crystal & system & theory & remark & Bader effective charge of carbon in the ground state [e] & C Bader charge (core-hole state, incl. hole charge) [e] & Bader electrons gained by the adsorbate upon core-hole creation (overestimates the charge transfer) & spread of initial-state C 1s binding-energy shifts over like sites (maximum minus minimum) [eV] \\
\hline
(2×2)-O_hcp/Ru(0001) at θ_O = 0.25 & C atom (bonded to 3 H and C; one of 12 alike) of intact adsorbed Hf(OtBu)4, adsorbed at a surface density of 0.57 × 10¹⁴ per cm² & r²SCAN on r²SCAN+rVV10 geometries & a bond of the surface opens & 0.01 & -1.07 & 0.37 & 0.68 \\